Computed values

r²SCAN run on Cs2RbMg12As9 (space group Cmmm, no. 65) finished: electron effective mass m* = 0.36 m_0